1. PbGe3Si8 (space group P3m1): r2SCAN E_f 0.12 eV atom⁻¹